1. amorphous SiO2 of low density, one CO molecule, at one cell's bottleneck, in a ring of 8 Si and 8 O atoms, centred 2.4 Å from the nearest atom of the undisturbed glass, closest contact C to O 2.61 Å: transition-state theory on r²SCAN+rVV10 (remark: not checked against measurements; the glass is a bond-switching model; uncertain by an order of magnitude or more; a real film may be far more permeable) log10 of the permeability in mol/(m s Pa) (that cell's, dilute gas, 25 °C) -23.1, log10 of the permeability in mol/(m s Pa) (that cell's, dilute gas, 200 °C) -20.2, log10 of the permeability in mol/(m s Pa) (that cell's, dilute gas, 400 °C) -18.7, log10 of the permeability in mol/(m s Pa) (that cell's, dilute gas, 900 °C) -17.0